Simulation summary

WMo2S6 (space group Cm) was studied in PW91 (remark: doubtful: it includes the strain energy of another functional's geometry), where its formation energy equals -0.86 eV per atom.